HSE06 on r2SCAN+rVV10 geometries gives magnesium-doped ZnO, hexagonal BN-like polymorph with planarity enforced, 66.7% cation-site doping (zero stress, one Mg32Zn16O48 special quasirandom structure (SQS)) (remark: this method missed its lab check) a theoretical band gap (counting any defect levels) of 3.73 eV.
HSE06 on r2SCAN+rVV10 geometries gives aluminum- and cerium-doped Pca2_1 ZrO2 with the two dopants on 6.25% and 3.12% of the cation sites respectively and 1.56% of the O sites vacant for charge compensation (zero external stress, single Zr29Al2CeO63 SQS cell, lowest-lying free (unconstrained) switching path found, 32-f.u. cell) a theoretical band gap (at the transition state) of 3.78 eV.
r2SCAN+rVV10 gives lutetium-doped wurtzite GaN (33.3% of cation sites) ((0001)-oriented film at -1% biaxial strain, single Ga32Lu16N48 special quasirandom structure) (remark: the same calculation in HSE06 missed its lab check) a theoretical band gap (counting any defect levels) of 2.53 eV.
HSE06 on r2SCAN+rVV10 geometries gives ilmenite-type CdZrO3 (stress-free, space group R-3) (remark: not checked against measurements; the ilmenite-type cell's phonons weren't tested) a theoretical band gap of 4.88 eV.
DD-PBE0 on r2SCAN+rVV10 geometries predicts that rutile TiO2 ((001) film at 0% biaxial strain, space group P42/mnm) (remark: not checked against measurements) has a theoretical band gap of 3.00 eV.
G0W0@PBEsol on r2SCAN+rVV10 geometries predicts that MgO (rock salt) ((001)-oriented film under -2% biaxial strain, space group I4/mmm) (remark: not checked against measurements) has a theoretical band gap of 8.08 eV.
HSE06 on r2SCAN+rVV10 geometries gives Y-doped tetragonal (P42/nmc) HfO2 with Y on 6.25% of cation sites and compensating vacancies on 1.56% of O sites (epitaxially strained to the (001) plane of the polar phase at -3% biaxial strain, in its own lowest-energy orientation, single Hf30Y2O63 SQS) (remark: not checked against measurements) a theoretical band gap (counting any defect levels) of 5.73 eV.
DFT-HSE06 gives Hf0.5Zr0.5O2:Ge (6.25 cat%) in the monoclinic P21/c phase (zero stress, one Hf15Zr15Ge2O64 special quasirandom structure (SQS)) (remark: not checked against measurements) a theoretical band gap (counting any defect levels) of 5.34 eV.
r2SCAN+rVV10 predicts that gadolinium- and titanium-doped Pca2_1 ZrO2 with the two dopants on 12.5% and 6.25% of the cation sites respectively and 3.12% of the O sites vacant for charge compensation (zero stress, one Zr26Gd4Ti2O62 special quasirandom structure (SQS)) (remark: not checked against measurements; the polar phase is strongly distorted; 4f levels left out) has a theoretical band gap (counting any defect levels) of 3.40 eV.
HSE06 on r2SCAN+rVV10 geometries gives planar-constrained hexagonal h-AlN with 4.17% of the cations replaced by Mg and 2.08% by Ta (zero stress, one Al45Mg2TaN48 special quasirandom structure (SQS)) (remark: this method missed its lab check) a theoretical band gap (counting any defect levels) of 3.33 eV.
DFT-r2SCAN predicts that gallium-doped wurtzite Al0.75Sc0.25N (8.33% of cation sites) ((0001)-oriented film at +1% biaxial strain, single Al32Sc12Ga4N48 special quasirandom structure) (remark: the same calculation in HSE06 missed its lab check) has a theoretical band gap (counting any defect levels) of 3.77 eV.
HSE06 on r2SCAN+rVV10 geometries gives Pca2₁ Hf0.5Zr0.5O2 with 18.8% Ge on the cation sites (fully relaxed, one Hf13Zr13Ge6O64 SQS, uniform shift-across (SA) switching path through Pbcm, O passing through the cation planes) (remark: the polar phase is strongly distorted) a theoretical band gap (at the transition state) of 4.68 eV.
DFT-PBEsol predicts that a (001)-oriented SrTiO3/CaHfO3 perovskite superlattice (layers alternately 1 and 1 cation planes thick, stress-free, Pc space group) (remark: not checked against measurements) has a theoretical band gap of 2.80 eV.
DFT (LDA) predicts that polar o-HfO2 with 6.25% of the cations replaced by Nd and 1.56% of the O sites left vacant as compensation ((001)-oriented film at -2% biaxial strain, single Hf30Nd2O63 special quasirandom structure) (remark: not checked against measurements; 4f levels left out) has a theoretical band gap (counting any defect levels) of 3.38 eV.
DFT-HSE06 gives polar o-Hf0.5Zr0.5O2 with 6.25% of the cations replaced by Ga and 1.56% of the O sites left vacant as compensation (zero stress, one Hf15Zr15Ga2O63 special quasirandom structure (SQS)) (remark: not checked against measurements) a theoretical band gap (counting any defect levels) of 5.19 eV.
r2SCAN+rVV10 gives Hf0.5Zr0.5O2 in the polar orthorhombic phase (space group Pca2_1, No. 29) with uncompensated V_O on 3.12% of O sites ((001)-oriented film at 0% biaxial strain, single Hf16Zr16O62 special quasirandom structure) (remark: not checked against measurements) a theoretical band gap (counting any defect levels) of 1.73 eV.
HSE06 on r2SCAN+rVV10 geometries predicts that lanthanum-doped wurtzite AlN (16.7% of cation sites) ((0001)-oriented film at -3% biaxial strain, single Al40La8N48 special quasirandom structure) (remark: this method missed its lab check) has a theoretical band gap (counting any defect levels) of 3.62 eV.
DFT-r2SCAN predicts that layered hexagonal (held flat) AlN with Zn on 4.17% of the cation sites and V on 2.08% of the cation sites (stress-free, one quasi-random Al45Zn2VN48 cell) (remark: the same calculation in HSE06 missed its lab check) has a theoretical band gap (counting any defect levels) of 0.80 eV.
rev-vdW-DF2 gives a 0°-aligned MoS2/MoS2 bilayer (bottom layer AbA, top layer BcB) (biaxially strained by +2%, stacking written from the bottom layer up, anion sites capitalized) (remark: not checked against measurements) a theoretical band gap of 0.82 eV.
HSE06 on r2SCAN+rVV10 geometries gives gadolinium- and scandium-doped Pca2_1 Hf0.5Zr0.5O2 with the two dopants on 6.25% and 6.25% of the cation sites respectively and 3.12% of the O sites vacant for charge compensation (zero stress, one Hf14Zr14Gd2Sc2O62 special quasirandom structure (SQS)) (remark: not checked against measurements; the polar phase is strongly distorted; 4f levels left out) a theoretical band gap (counting any defect levels) of 5.46 eV.
DFT (LDA) predicts that boron-doped GaN, hexagonal BN-like polymorph with planarity enforced, 4.17% cation-site doping (on a wurtzite-phase (0001) template at -1% epitaxial strain, single quasirandom Ga46B2N48 supercell) (remark: the same calculation in HSE06 missed its lab check) has a theoretical band gap (counting any defect levels) of 2.45 eV.
DFT-HSE06 predicts that wz-Al0.75Sc0.25N with O impurities on 6.25% of anion lattice sites, compensated by vacancies on 2.08% of cation lattice sites (zero stress, one Al35Sc12N45O3 special quasirandom structure (SQS)) (remark: this method missed its lab check) has a theoretical band gap (counting any defect levels) of 4.65 eV.
r2SCAN+rVV10 gives yttrium-doped Al0.75Sc0.25N, hexagonal BN-like polymorph with planarity enforced, 16.7% cation-site doping (on a wurtzite-phase (0001) template at 0% epitaxial strain, single quasirandom Al28Sc12Y8N48 supercell) (remark: the same calculation in HSE06 missed its lab check) a theoretical band gap (counting any defect levels) of 1.67 eV.
DFT (LDA) predicts that tetragonal (P42/nmc) ZrO2 with Si on 6.25% of the cation sites, with the dopants filling adjacent cation planes in turn, normal to the polar phase's c axis (stress-free, Zr30Si2O64 cell) (remark: not checked against measurements) has a theoretical band gap (counting any defect levels) of 4.06 eV.
HSE06 on r2SCAN+rVV10 geometries predicts that monoclinic (P21/c) ZrO2 with Ca on 6.25% of the cation sites and compensating vacancies on 3.12% of the O sites (clamped to the polar phase's (001) plane at -2% biaxial strain, in its own lowest orientation, one quasi-random Zr30Ca2O62 cell) (remark: not checked against measurements; the monoclinic phase is strongly distorted) has a theoretical band gap (counting any defect levels) of 5.08 eV.
DFT (LDA) gives monoclinic Sr:ZrO2 (space group P21/c) with 6.25% Sr on the cation sublattice, 3.12% compensating vacancies on the O sublattice and sequential dopant filling of adjacent cation layers perpendicular to the polar phase's c axis (no applied stress or strain, modeled with a Zr30Sr2O62 cell) (remark: not checked against measurements) a theoretical band gap (counting any defect levels) of 3.65 eV.
DFT-HSE06 gives ytterbium-doped wurtzite AlN (33.3% of cation sites) (zero stress, one Al32Yb16N48 special quasirandom structure (SQS)) (remark: this method missed its lab check; 4f levels left out) a theoretical band gap (counting any defect levels) of 4.16 eV.
DFT (LDA) gives tetragonal (P42/nmc) HfO2 co-doped with Y on 6.25% and Si on 3.12% of the cation sites, with compensating vacancies on 1.56% of the O sites (zero stress, one Hf29Y2SiO63 special quasirandom structure (SQS)) (remark: not checked against measurements) a theoretical band gap (counting any defect levels) of 4.35 eV.
DFT-PBEsol gives monoclinic P21/c Hf0.5Zr0.5O2 with 3.12% cation-site Mg doping and 1.56% of O sites vacant for charge compensation (epitaxially strained to the (001) plane of the polar phase at 0% biaxial strain, in its own lowest-energy orientation, single Zr16Hf15MgO63 SQS) (remark: not checked against measurements) a theoretical band gap (counting any defect levels) of 3.77 eV.
DFT (LDA) predicts that (Bi, F) co-doped anatase TiO2 (1 Bi_Ti + 1 F_O in 8 f.u.) (stress-free Cm structure, most stable atomic arrangement found) (remark: not checked against measurements; functionals give different space groups) has a theoretical band gap of 1.54 eV.
DFT-PBEsol gives Sr-doped tetragonal (P42/nmc) ZrO2 with Sr on 3.12% of cation sites and compensating vacancies on 1.56% of O sites (epitaxially strained to the (111) plane of the polar phase at -1% biaxial strain, in its own lowest-energy orientation, single Zr31SrO63 SQS) (remark: not checked against measurements) a theoretical band gap (counting any defect levels) of 3.89 eV.
HSE06 on r2SCAN+rVV10 geometries gives polar o-HfO2 with 6.25% of the cations replaced by Al and 1.56% of the O sites left vacant as compensation (0% biaxially strained (001) film, disorder represented by a single Hf30Al2O63 SQS, concerted polarization flip via Pbcm as the oxygens pass between cations from one side of their plane to the other) a theoretical band gap (at the transition state) of 5.15 eV.